Computed values

Calculations on monoclinic Sr₆AsP₂At₃ (C2/m, #12) (-1% uniaxial strain along [100]) with GGA-PBEsol yield a calculated band gap of 1.41 eV. Calculations on tetragonal K₂CaBr₄ (I4/mmm, #139) (on the lattice of Rb2CaBr4) with rMS-RPBEl yield a hole mass (harmonic mean over directions) of 2.697 m_e. With r2SCANh, we obtain for monoclinic Na₂AuCoO₄ (Pm, #6) (+2% biaxial strain in the (100) plane) a largest spin moment on one atom of 1.764 μB. With HSE, we obtain for rhombohedral PbHg₆Te₇ (R3m, #160) a calculated band gap of 0.34 eV. With r²SCAN, we obtain for trigonal silver aluminum sulfide (P3m1, #156) a mean electron effective mass of 0.22 m_e. Calculations on monoclinic Ru₅Rh (C2/m, #12) (-1.2% biaxial strain in the (001) plane) with r²SCAN yield a lattice constant a of 9.625 Å, a lattice constant b of 2.669 Å, a lattice constant c of 12.79 Å, a density of 12.64 g/cm³, a mean distance to the nearest neighbour of 2.602 Å and a shortest distance from Rh to its first shell of neighbours of 2.593 Å. With GGA-PBEsol, we obtain for MnTiCl6 (R-3) a shear modulus (Hill average) of 22.50 GPa, a Young's modulus (Hill average) of 52.99 GPa, an elastic constant C11 of 49.66 GPa, an elastic constant C12 of 5.28 GPa, an elastic constant C13 of 18.89 GPa and an elastic constant C33 of 71.17 GPa. Calculations on cubic CaCu₄In (F-43m, #216) with HSE yield a density of states within about 0.2 eV of the Fermi level of 0.328 states/eV per atom. Calculations on rhombohedral K₂InBiBr₆ (R3, #146) with GGA-PBEsol (remark: without LO-TO splitting) yield a highest zone-center phonon frequency of 146 cm-1. With PET-OMat-S (machine-learned potential), we obtain for orthorhombic Ce₂PdPt₅Al₄ (Cmmm, #65) a bulk modulus of 131 GPa. With HSE, we obtain for tetragonal Sc₅GaAs₆ (P4/mmm, #123) a calculated band gap of 0.00 eV. Calculations on triclinic AgAu₅In₄Sb₄ (P-1, #2) (at 3 GPa) with BEEF-vdW yield a density of states within about 0.4 eV of the Fermi level of 0.382 states/eV per atom. With MACE-MPA-0 (machine-learned potential), we obtain for Ti3MoCo2Si3 (Amm2) a lowest optical phonon at the zone centre (negative if imaginary) of 139.7 cm⁻¹. Calculations on monoclinic ordered Cu₂Zn₀.₅Cd₀.₅GeSSe₃ (Cm, #8) (at 4.5 GPa) with r²SCAN yield a calculated smallest direct gap of 0.429 eV. Calculations on B2 CuZr (+1.5% uniaxial strain along [111]) with GGA-PBEsol (remark: without LO-TO splitting) yield a highest zone-center phonon frequency of 163 cm-1. Calculations on trigonal Mo₂CrNbN₄ (P-3m1, #164) with r2SCAN+rVV10 yield a volume of 9.7 Å³/atom. Calculations on LiFeBr2I2 (C2) with vdW-DF2 yield a net magnetic moment of 0.00 μB/atom. With PBEsol+DMFT, we obtain for Fe4Co2SiGe (P-4m2) (+4.5% shear strain between [001] and [100]) a largest lasting moment of a d shell in the paramagnet of 2.480 μB and a largest instantaneous moment of a d shell of 2.700 μB. Calculations on hexagonal In₂CoSn (P6₃/mmc, #194) with MS-PBEl (remark: doubtful: it includes the strain energy of another functional's geometry) yield a formation energy of 0.19 eV/atom. With GGA-PBEsol, we obtain for YCu2Al3 (P6/mmm) a lattice constant a of 5.294 Å, a lattice constant c of 4.008 Å, a density of 5.069 g/cm³ and a mean distance to the nearest neighbour of 2.610 Å. With PET-MAD-S 1.6 (machine-learned potential), we obtain for triclinic Cu₂CdGeSe₂Te₂ (P1, #1) (P1 order with 67% unlike pairs) an energy relative to the C2 order of 16.86 meV/atom. With r2SCAN+rVV10, we obtain for cubic Nb₃Ru (Pm-3n, #223) (-0.5% uniaxial strain along [111]) a volume of 16.8 Å³/atom. Calculations on monoclinic ordered GaTe₀.₂₅Se₀.₇₅ (Cm, #8) with rev-vdW-DF2 yield a calculated band gap of 0.50 eV. Calculations on rhombohedral PbZn₄S₃Se₂ (R3m, #160) with vdW-DF-cx yield a volume of 23.8 Å³/atom.